Relaxed structures from a DFT study of the aqueous cleavage of the Si-N bond of Si(NH2)2(OH)-NHSiH3 (a cluster model of silicon nitride) by H3PO4; 1 further explicit water

They can include metastable forms and fragments. Learned potentials proposed many of the starting structures.

The reactants' complex (14 H, 3 N, 6 O, 1 P and 2 Si atoms, singlet), relaxed in B3LYP-D4 in a continuum of water:
26
pbc="F F F"
N -1.364 -0.287 0.759
Si -0.685 0.92 -0.447
N -0.598 -0.013 -1.881
O 0.742 1.376 0.148
N -1.71 2.271 -0.497
Si -1.726 3.683 0.522
O 0.568 -2.038 1.523
P 2.027 -1.787 1.248
O 2.945 -2.336 2.447
O 2.51 -2.694 0.029
O 2.439 -0.352 1.051
O 0.847 -2.468 -1.987
H -2.169 -0.814 0.395
H -1.692 0.177 1.616
H -0.13 0.443 -2.668
H -1.477 -0.408 -2.224
H 1.414 0.701 0.493
H -2.402 2.269 -1.249
H -0.855 4.77 0.006
H -1.244 3.298 1.87
H -3.116 4.195 0.601
H -0.632 -0.999 1.058
H 2.746 -3.25 2.711
H 1.897 -2.625 -0.77
H 1.29 -2.435 -2.849
H 0.375 -1.599 -1.905

The products' complex (14 H, 3 N, 6 O, 1 P and 2 Si atoms, singlet), relaxed in B3LYP-D4 in a continuum of water:
26
pbc="F F F"
N -0.956 -0.656 1.99
Si -0.401 -1.657 0.433
N 1.256 -1.607 0.926
O -1.4 -2.894 0.918
N 0.757 2.009 -1.295
Si -0.789 2.694 -0.617
O -0.044 -2.324 -1.224
P -0.742 -1.106 -1.987
O 0.242 -0.243 -2.737
O -1.072 -0.408 -0.541
O -1.985 -1.496 -2.72
O 2.382 0.967 0.698
H -1.966 -0.485 1.977
H -0.754 -1.137 2.874
H 1.979 0.058 0.776
H 1.899 -2.189 0.392
H -0.506 0.264 2.041
H 1.415 1.697 -0.531
H -0.931 2.188 0.757
H -0.602 4.16 -0.627
H -1.885 2.29 -1.514
H 0.589 1.148 -1.895
H 1.267 2.685 -1.878
H -1.453 -3.636 0.298
H 1.465 -1.702 1.921
H 2.237 1.38 1.564

An intermediate (14 H, 3 N, 6 O, 1 P and 2 Si atoms, singlet), relaxed in B3LYP-D4 in a continuum of water:
26
pbc="F F F"
N -1.36 -0.71 -1.038
Si 0.349 -0.132 -0.274
N 1.959 0.484 0.646
O 0.232 -1.284 0.934
N 1.212 -0.379 -1.735
Si 0.797 -1.019 -3.297
O -0.33 1.365 0.032
P -1.54 1.909 0.947
O -1.935 3.255 0.436
O -0.858 2.131 2.381
O -2.574 0.817 1.028
O -0.068 -0.174 3.492
H -1.625 -0.204 -1.89
H -2.075 -0.442 -0.335
H 2.368 1.315 0.206
H 2.7 -0.224 0.698
H -1.468 -1.711 -1.234
H 2.201 -0.129 -1.695
H 0.287 -2.411 -3.203
H -0.263 -0.212 -3.955
H 2.026 -0.994 -4.123
H -0.778 -0.617 3.982
H -0.447 -1.971 0.869
H 0.043 -0.699 2.669
H 1.746 0.75 1.613
H -0.599 1.284 2.846

An intermediate (14 H, 3 N, 6 O, 1 P and 2 Si atoms, singlet), relaxed in B3LYP-D4 in a continuum of water:
26
pbc="F F F"
N -1.182 2.084 -0.325
Si 0.186 0.789 0.245
N -0.789 0.371 1.609
O 1.376 1.945 0.238
N 1.551 -0.512 0.747
Si 3.157 -0.383 -0.072
O -1.922 -1.599 -1.762
P -0.325 -1.479 -1.763
O -0.061 0.008 -1.208
O 0.267 -2.449 -0.772
O 0.127 -1.532 -3.185
O -2.794 -1.48 0.747
H -1.326 2.866 0.323
H -0.953 2.495 -1.236
H -2.117 -0.84 1.09
H -1.455 1.052 1.973
H -2.095 1.629 -0.444
H 1.693 -0.518 1.764
H 2.929 -0.017 -1.481
H 3.963 0.617 0.652
H 3.79 -1.717 0.019
H -2.316 -1.59 -0.84
H 1.138 -1.434 0.492
H 1.18 2.852 -0.037
H -0.376 -0.137 2.389
H -3.644 -1.021 0.838

An intermediate (14 H, 3 N, 6 O, 1 P and 2 Si atoms, singlet), relaxed in B3LYP-D4 in a continuum of water:
26
pbc="F F F"
N 1.545 -0.598 2.062
Si 0.283 -0.011 0.617
N -0.65 -1.459 0.889
O 1.54 -0.149 -0.503
N 0.04 1.49 1.429
Si -0.903 2.831 0.873
O -0.831 0.506 -0.693
P -0.948 0.492 -2.236
O -1.472 -0.933 -2.677
O -1.828 1.536 -2.805
O 0.541 0.628 -2.779
O -0.332 -2.939 -1.447
H 2.356 0.022 2.157
H 1.919 -1.54 1.902
H -1.647 -1.378 0.692
H -0.341 -2.515 -0.54
H 1.093 -0.622 2.983
H 0.493 1.64 2.328
H -0.427 3.393 -0.415
H -0.762 3.891 1.908
H -2.35 2.53 0.733
H 0.605 -3.033 -1.678
H 1.177 0.336 -2.065
H 2.431 -0.406 -0.23
H -0.528 -1.982 1.755
H -1.002 -1.729 -2.259

An intermediate (14 H, 3 N, 6 O, 1 P and 2 Si atoms, singlet), relaxed in B3LYP-D4 in a continuum of water:
26
pbc="F F F"
N -0.501 -1.531 -0.017
Si 0.771 -0.062 0.233
N 1.947 1.499 0.574
O 1.718 -1.015 1.283
N 1.616 -0.443 -1.267
Si 1.304 0.116 -2.855
O -0.427 1.061 -0.603
P -1.157 1.543 0.711
O -1.113 3.005 0.964
O -0.32 0.596 1.64
O -2.669 1.077 0.708
O -3.102 -1.402 1.52
H -1 -1.444 -0.907
H -1.222 -1.626 0.71
H 1.848 1.896 1.513
H 1.796 2.262 -0.091
H 0.014 -2.414 -0.054
H 2.417 -1.064 -1.168
H -0.054 -0.241 -3.352
H 1.427 1.593 -3.01
H 2.297 -0.512 -3.768
H -3.85 -1.861 1.106
H -2.847 0.125 0.972
H 1.472 -0.946 2.215
H 2.922 1.209 0.473
H -3.286 -1.422 2.473

An intermediate (14 H, 3 N, 6 O, 1 P and 2 Si atoms, singlet), relaxed in B3LYP-D4 in a continuum of water:
26
pbc="F F F"
N -0.814 -0.576 2.463
Si -0.337 -0.167 0.594
N -2.215 0.17 0.304
O -0.515 -1.813 0.201
N -0.022 0.25 -1.299
Si -0.456 -1.007 -2.522
O 1.39 -0.187 0.993
P 1.464 1.374 1.417
O 1.698 1.557 2.885
O -0.097 1.545 1.024
O 2.366 2.153 0.495
O 2.755 0.965 -1.87
H -1.601 -1.226 2.543
H -0.022 -1.033 2.926
H -2.663 0.589 1.126
H -2.737 -0.688 0.093
H -1.039 0.25 3.025
H -0.45 1.152 -1.542
H 0.508 -2.115 -2.42
H -0.322 -0.348 -3.843
H -1.856 -1.422 -2.318
H 0.995 0.435 -1.429
H 2.724 1.432 -0.992
H 0.272 -2.354 0.353
H -2.41 0.825 -0.461
H 3.385 0.239 -1.747
